Computed values

formula, system, method, remark, "macroscopic migration barrier, highest saddle on the easiest long-range path minus deepest-site energy, q = +1 [eV]"
"H_i defect in amorphous In-Ga-Mg oxide, cation ratio In:Ga:Mg = 1:1:1", 154-atom sample no. 4, r²SCAN, "a learned potential made the glass; the activation energy is too high, to judge by measurements on In-Ga-Zn oxides", 1.46
"hydrogen interstitial defect in a-In-W-O, In/W = 5/1", 165-atom sample no. 2, HSE06 (relaxed in HSE06), "a learned potential made the glass; the activation energy is too high, to judge by measurements on In-Ga-Zn oxides", 1.72
interstitial H in amorphous In-Ga-Zn oxide (In:Ga:Zn = 5:1:6), 162-atom sample no. 6, DD-PBE0, "a learned potential made the glass; the activation energy is too high, to judge by measurements", 1.01
"hydrogen interstitial defect in a-In-W-O, In/W = 14/1", 156-atom sample no. 5, HSE06 (relaxed in HSE06), "a learned potential made the glass; the activation energy is too high, to judge by measurements on In-Ga-Zn oxides", 1.38